| formula | space group | theory | mean interatomic distance between rubidium and its 2 nearest neighbouring atoms [Å] |
|---|---|---|---|
| Rb₂Pb₂STe₂ | C2/m, no. 12 | r2SCAN | 3.374 |